We ran SCAN+rVV10 on RaTe (0 0 1) (space group Fm-3m) (film 10.7 angstroms in thickness) and found that its ionization potential is 4.4 eV. We ran r2SCAN on ordered CaS₀.₈Se₀.₂ (1 1 0) (space group C2/m) (film 7.6 angstroms in thickness) and found that its ionization potential is 4.7 eV. We ran HSE06 on GaBiO₃ (0 1 0) (space group Pmc2₁) (film 17.6 angstroms in thickness) and found that its ionization potential is 6.0 eV. When a 2D form of Sn₂MnO₂Cl₂ (space group C2/m) (1 ML) is calculated with r²SCAN+rVV10 (remark: not the ground state), the ionization potential is 5.4 eV. When K₂S₂O₅ (0 1 0) (space group P2₁/m) (film 6.1 angstroms in thickness) is calculated with HISS, the ionization potential is 6.9 eV. When YSeF (11-20) (space group P6₃/mmc) (film 7.9 angstroms in thickness) is calculated with HSE06, the ionization potential is 6.1 eV. When ordered In₀.₅Al₀.₅S (1 1 0) (space group C2/m) (film 15.2 angstroms in thickness) is calculated with HSE06, the ionization potential is 5.1 eV. When a 2D form of ThNI (space group P4/nmm) (2 layers thick) is calculated with MS2, the ionization potential is 6.1 eV. When the (100) surface of MgHgTe2 (space group Pmn21) (4.6 Å film) is calculated with PBEsol, the ionization potential is 5.4 eV. When a 2D form of Sn₂TiS₆ (space group R-3) (1 ML) is calculated with rev-vdW-DF2, the ionization potential is 6.9 eV. We ran PBEsol on CaAs₂ (0 1 0) (space group Pnma) (film 9.4 angstroms in thickness) and found that its ionization potential is 4.0 eV. We ran r2SCAN on GdSeO₃Cl (0 1 0) (space group Pnma) (film 3.5 angstroms in thickness) and found that its ionization potential is 7.2 eV.